ordered Al₀.₅Ga₀.₅P (P-4m2) was studied in CHGNet 0.3.0 (machine-learned potential), where its mean atomic volume equals 20.9 Å3/atom. Within MACE-MPA-0 (machine-learned potential), ordered Sr₀.₃₇₅Ca₀.₆₂₅ (I4/mmm) is found to have a mean atomic volume of 46.9 Å3/atom. Ba3SrH6N2Se12 (P-6) was studied in DFT-r2SCAN, where its mean atomic volume equals 24.0 Å3/atom. Ga₂InAlP₄ (I-42m) was studied in DFT-PBEsol, where its mean atomic volume equals 21.4 Å3/atom.